First-principles data

DFT-PBE gives GaAl<sub>5</sub>As<sub>4</sub>Sb<sub>2</sub> (P1, triclinic) an average bond length from Al to its 4 closest atoms of 2.556 Å.